Computed values

1. vacuum-separated ZrO$_2$ (010) slab containing 6 cation layers and constructed from the monoclinic structure (space group P21/c), pristine surfaces, ε$_{biaxial}$ = +1.5%: LDA on r2SCAN+rVV10 geometries (remark: not checked against measurements) surface energy (mean of both faces, relative to the equally strained crystal) 1.7 J/m^2, energy with respect to strain-free monoclinic bulk (P21/c) 505.7 meV per cation, relative energy of the identically strained bulk counterpart (unstrained monoclinic P21/c bulk taken as zero) 24.7 meV per cation, absolute difference in E$_{vac}$ between the top and bottom surfaces 0.00 eV
2. one N atom replacing one O atom in a-InGaZnO$_4$ cooled at a rate of 3 K ps⁻¹, first shell of the O site before the defect is introduced: Ga at 1.82 Å, Zn at 1.91 Å, In at 2.07 Å: HSE06 (remark: a learned potential made the glass; not checked against measurements, and a related check on crystals missed; a single hole may be bound too weakly; one site in one model) effective electron–electron correlation energy U 0.66 eV
3. α-quartz SiO$_2$ (space group P3$_2$21, No. 154), C dopant on a Si site neighboring the Cu interstitial, charge +2, spin 1/2, about C1 symmetry, nucleus: Si with 4 O at 1.59 to 1.68 Å and 1 Cu at 2.61 Å, 2.61 Å from the atom with the most spin: HSE06 (remark: the isotropic part lacks core polarization) isotropic ²⁹Si hyperfine parameter A$_{iso}$ 7.77 MHz, b(²⁹Si) (A∥ = a + 2b) -0.66 MHz
4. tetragonal (P42/nmc) Hf0.5Zr0.5O2 with Ti on 6.25% of the cation sites, clamped to the polar phase's (001) plane at +1% biaxial strain, in its own lowest orientation, one quasi-random Hf15Zr15Ti2O64 cell: r2SCAN+rVV10 (remark: the tetragonal cell is distorted, and is tetragonal only on average) CN_eff(O) 3.1, mean bond length of oxygen atoms 2.111 angstrom
5. C2/m β-Ga$_2$O$_3$ as a free-standing (010) film of 10 cation layers, indices in the a, b, c = 12.2, 3.0, 5.8 Å setting, adsorbate-free: PBEsol on r2SCAN+rVV10 geometries (remark: not checked against measurements) surface energy (mean of both faces) 1.4 J/m^2, energy relative to the bulk β (C2/m) phase 293.8 meV per cation, absolute difference in E$_{vac}$ between the top and bottom surfaces 0.00 eV
6. aqueous cleavage of the Si-Si bond of SiF-Si at a corner of a ten-atom cage cut from silicon and capped with H, as on a (111) face (a cluster model of silicon) by HF, 3 additional explicit H₂O, etchant at 1 mol L⁻¹, associative reaction path: PBE0-D3(BJ)/SMD//B3LYP-D4 (remark: this method missed its lab check; the change with temperature is unreliable; a lower path may exist) base-10 logarithm of the per-bond Eyring rate in s⁻¹ at 80 °C and an etchant concentration of 1 mol L⁻¹ -4.7
7. GaN(0001), with OH on three in four of the top Ga atoms and H2O on the rest, after replacing 5.7 OH per nm² by Cl, removal of one surface atom as GaCl3(g), 1.05 nm² cell: rev-vdW-DF2//r2SCAN+rVV10 (remark: not checked against measurements; a rebuilt layer, which a real surface needn't reach; an upper bound; the polar slab has an unscreened field; the starting surface has a lower form) lowest-energy removal cost among the sites examined, any ligands taken off the surface 4.13 eV
8. mono-F-terminated Si(100)-(2×1) (one F bonded to each dimer atom), etch step (*Si)SiF3 → *SiF + SiF2(g) (SiF2 leaving; once the site has reacted with 2 F2), 1.18 nm² surface cell: transition-state theory on ωB97M-V//r2SCAN+rVV10 (remark: r2SCAN+rVV10 missed its lab check on barriers; the products lie above the transition state) log10 of the barrier-crossing rate constant in s⁻¹ at 25 °C -22.4, log10 of the barrier-crossing rate constant in s⁻¹ at 250 °C -7.2, log10 of the barrier-crossing rate constant in s⁻¹ at 600 °C 0.9
9. gaseous BOI, name: iodooxoboron: ωB97M-V//ωB97X-D3(BJ) B 2s character of the excess-electron orbital in the relaxed anion 36 %, I 5p character of the excess-electron orbital in the relaxed anion 34 %, B 2p character of the excess-electron orbital in the relaxed anion 14 %, O 2p character of the excess-electron orbital in the relaxed anion 8 %, excess-electron MO fraction outside the free atoms' occupied AO shells (optimized anion) 7 %, r$_{rms}$ (added-electron orbital, anion at its optimized geometry) 2.1 angstrom
10. Mo(CO)6 adsorbed on the Mo(110) surface precovered with 4.6 × 10^14 H atoms/cm², 1.75 nm² cell: rev-vdW-DF2 Bader charge on the adsorbate (net) -3.04 e, ΔΦ$_{ads}$ 0.29 eV, highest harmonic vibrational frequency of the adsorbate 2020 cm-1
11. phosphorus–potassium neutral-atom pair in isolation, lowest state found, impact parameter b = 0, vs. E$_{cm}$: scalar-relativistic ωB97M-V (remark: not checked against measurements) minimum interatomic separation R$_{min}$ in a collision at 1000 eV 0.4373 angstrom, minimum interatomic separation R$_{min}$ in a collision at 3000 eV 0.2762 angstrom
12. PH adsorbate on the aluminum-terminated (001) face of θ-CuAl$_2$: rev-vdW-DF2 (remark: this method missed its lab check) E$_f$ (vs. PH$_3$(g), H$_2$(g)) -1.21 eV
13. EtSH adsorbed on amorphous HfO2 with 6.7 F per nm², molecular adsorbate, areal density 0.84 nm⁻²: r2SCAN+rVV10 (remark: one small patch, and a learned potential made the glass; the surface is metastable, as it has a lower form) Bader charge on the adsorbate (net, positive for electron loss) 0.13 e, ΔE$_{vac}$ on adsorption -0.67 eV
14. amorphous indium gallium oxide with an atomic In:Ga ratio of 1:1, O atom (bonded to 2 In and 2 Ga; 3.68 Å from the defect) at interstitial H (charge +1; as a hydroxyl; nearest metals Ga at 2.4 Å, Ga at 2.5 Å, In at 2.5 Å, In at 2.6 Å and Ga at 3.1 Å): r²SCAN (remark: not checked against measurements; a learned potential made the glass; without the cell's charged background, about 0.2 eV higher per unit of positive charge; with the core hole its sign may differ) initial-state oxygen 1s core-electron binding energy minus its mean value in the film without defects 0.01 eV, O 1s BE shift (initial state only, same atom, defective minus pristine) 0.04 eV
15. cation–anion codoped Pca2₁ Hf$_{0.5}$Zr$_{0.5}$O$_2$ (Ga on 6.25% of cation sites, F on 3.12% of anion sites), zero stress, one Hf$_{15}$Zr$_{15}$Ga$_2$O$_{62}$F$_2$ special quasirandom structure (SQS): HSE06 ε$_r$^S (static, mean) 22.8, low-frequency dielectric constant along [100], the long axis, at constant strain 19.5, static dielectric constant along b at fixed strain 24.4, static dielectric constant along the polar c axis at fixed strain 24.4
16. diamond (C), substitutional O dopant, charge state -1, total spin 1/2, point group approx. Cs: HSE06 total carbon spin population 0.90 electrons, total oxygen spin population 0.10 electrons